{"formula": "single Co adatom at an A step (with a square microfacet) of Cu(111)", "xc": "RPBE", "step attachment energy at the ascending step edge, relative to the terrace (negative if bound to the step) [eV]": -0.643}
{"formula": "hydrogen interstitial in an amorphous HfO₂ capacitor stack with W(110) electrodes", "case": "1.6 Å from the electrode's outer plane at interface 1, 8.8×10¹³ per cm²", "xc": "r²SCAN", "remark": "one site in one model; only its sign was checked against measurements", "electron barrier shift (positive for an increase in effective work function) [eV]": 0.02}
{"formula": "reaction Ru(CH3)Cp(CO)2* + O* → Ru(CH3)Cp(CO)* + CO2* on Ru(0001)", "xc": "harmonic transition-state theory on r2SCAN+rVV10//rev-vdW-DF2", "remark": "the same calculation in rev-vdW-DF2 missed its lab check on barriers; a lower path, on which other bonds change too, may exist", "log10 of the forward rate coefficient in s⁻¹ per surface site at 200 °C, for unit coverages of the reactants": -8.0, "log10 of the forward rate coefficient in s⁻¹ per surface site at 300 °C, for unit coverages of the reactants": -4.4, "log10 of the forward rate coefficient in s⁻¹ per surface site at 400 °C, for unit coverages of the reactants": -1.9, "common logarithm of the rate constant of the back reaction in s⁻¹ per site, at 300 °C and unit coverages": 2.8}
{"formula": "B19 MoRh", "xc": "RPBE + Boltzmann transport", "remark": "the same calculation in r2SCAN missed its lab check; the phonons aren't converged; the lattice has imaginary phonons at 295 K in one or more functionals", "electron mean free path λ along a at 295 K, from the ρλ product and the phonon-limited resistivity [nm]": 4.67, "electron mean free path λ along b at 295 K, from the ρλ product and the phonon-limited resistivity [nm]": 4.56, "electron mean free path in the c direction at 295 K, as the ρλ product over the electron-phonon resistivity [nm]": 5.73, "current-weighted electron mean free path along the a axis at 295 K [nm]": 5.75, "current-weighted electron MFP along b at 295 K [nm]": 5.40, "current-weighted electron mean free path along the c axis at 295 K [nm]": 6.30}
{"formula": "surface reaction SiH₄* + F* → SiH₃* + HF* on the Si-terminated NbSi₂(101̄2) surface", "xc": "optB88-vdW//rev-vdW-DF2", "remark": "the same calculation in rev-vdW-DF2 missed its lab check", "reaction barrier referenced to the separately adsorbed reactants [eV]": 1.65}
{"formula": "the second intermediate in the aqueous cleavage of the Si-O bond of Si(OH)2-O in the ring Si(OH)2O(SiH2O)2 (a cluster model of strained SiO2) by H3PO4", "case": "3 further explicit waters, etchant at 1 mol/L, associative path; at this point: adduct", "xc": "B3LYP-D4/C-PCM", "Si(central)–O(leaving) bond length [Å]": 1.739}
{"formula": "SiH₂Cl₂ adsorption on hydroxylated hexagonal La₂O₃(0001), OH coverage 10.0 nm⁻²", "case": "coverage 0.83 per nm², reacted: split into SiH2 (on O) and 2 × Cl (on La), 2 Si-Cl bonds opened", "xc": "HSE06-D3//r2SCAN+rVV10", "remark": "not checked against measurements; one of several forms of this termination; the surface is metastable, as it has a lower form; other products may be lower", "ΔE_ads, reactive, from the gas phase (exothermic < 0) [eV]": -3.62}
{"formula": "wurtzite GaN with La on 33.3% of the cation sites", "case": "(0001) film at -1% biaxial strain, one quasi-random Ga32La16N48 cell, single domain", "xc": "r²SCAN", "remark": "not checked against measurements", "elastic stiffness C11 [GPa]": 179, "elastic stiffness C12 [GPa]": 104, "elastic stiffness C13 [GPa]": 99, "elastic stiffness C33 [GPa]": 216, "elastic stiffness C44 [GPa]": 34}
{"formula": "amorphous HfOF2", "case": "reaction Hf* + 4 F* + 2 HCl(g) → Hf vacancy + HfF2Cl2(g) + 2 HF(g) at a top Hf atom (originally bonded to 6 F), 1.39 nm² cell", "xc": "RPBE//r2SCAN+rVV10", "remark": "r2SCAN+rVV10 missed its lab check on which materials etch; one site of one small amorphous model", "overall reaction energy per removed atom [eV]": 1.19}
{"formula": "bare (101̄0) face of GaN with −3.0% strain parallel to the surface", "case": "neutral O atom on N's site, 1.24 nm² cell", "xc": "r2SCAN+rVV10", "remark": "this method missed its lab check; the dopant has lost some of that site's bonds; the reference has a trapped carrier, so it depends on that one's depth", "segregation energy from the 6th to the 3rd atomic layer, negative if favorable [eV]": -0.67}
{"formula": "the gas-phase dissociative ionization e⁻ + Ru(CO)4(SMe2) → Ru(CO)4 + Me2S⁺ + 2 e⁻", "xc": "B2GP-PLYP-D3(BJ)//ωB97X-D3(BJ)", "remark": "not checked against measurements", "thermochemical onset at 0 K [eV]": 9.78}
{"formula": "Ga-Zn-O in the amorphous phase (Ga:Zn at. ratio 1:1)", "case": "Zn atom (bonded to 4 O; 2.88 Å from the defect) at an O vacancy (charge 0; the missing O was bonded to 2 Ga and 2 Zn; nearest metals Ga at 1.4 Å, Ga at 1.6 Å, Zn at 2.3 Å, Zn at 2.8 Å and Zn at 2.9 Å)", "xc": "r²SCAN", "remark": "such values missed their lab check; a learned potential made the glass", "⁶⁷Zn NQCC (C_Q) [MHz]": 28.7, "asymmetry parameter η of the electric field gradient tensor": 0.85}
{"formula": "amorphous In-Ga-Zn oxide (In:Ga:Zn = 2:1:1)", "case": "O atom (bonded to 2 In and 1 Zn; 3.13 Å from the defect) at an O vacancy holding one H (charge +1; as H on metal; the missing O was bonded to 2 Ga and 1 Zn; nearest metals Ga at 1.8 Å, Zn at 1.9 Å, Ga at 2.6 Å, Ga at 2.7 Å and Ga at 3.7 Å)", "xc": "LAK on r2SCAN geometries", "remark": "such values missed their lab check; a learned potential made the glass", "NQCC C_Q for ¹⁷O [MHz]": 3.97}
{"formula": "Si3N4 on Si(111)", "case": "N atom (bonded to 1 H at 1.02 Å and 2 Si at 1.70 to 1.73 Å; 0.9 Å into the amorphous Si3N4 from the interface) in a stack", "xc": "HSE06 ΔSCF", "remark": "atoms' shifts narrowly missed their lab check; one small model of the interface", "N 1s XPS peak shift towards higher binding energy from the average position inside the amorphous Si₃N₄ [eV]": -0.44}
{"formula": "Si-Si scission by F⁻(aq) (Si model cluster: SiH₂(SiH₃)-SiH₃)", "case": "1 further explicit water, etchant at 1 mol/L, associative path", "xc": "B3LYP-D4/C-PCM", "remark": "this method missed its lab check; rough, as its top isn't a saddle; with so few waters the separated reactants lie too high, so the etchant seems too reactive", "rise in G at 25 °C evaluated between the same two points as the ωB97M-V barrier [kJ mol⁻¹]": 84.6}
{"formula": "bare tungsten(110)", "case": "reaction Mo(CO)6 → Mo(CO)5* + CO* at a full inhibitor layer of trichloro(propyl)silane (bound by Si(nPr)Cl3 → SiC3H7* + 3 Cl*; 1.3 per nm²), 1.48 nm² cell", "xc": "rev-vdW-DF2//r2SCAN+rVV10", "remark": "not checked against measurements; an unconfirmed saddle; the inhibitors move aside, over an unknown barrier", "apparent barrier (transition state vs. separated reactants) [eV]": -2.56, "ETS − EIS, with the adsorbed state as initial state (IS) [eV]": 0.37, "transition-state energy difference between the inhibited and uninhibited surfaces (inhibited − uninhibited, each at its best site) [eV]": 2.29}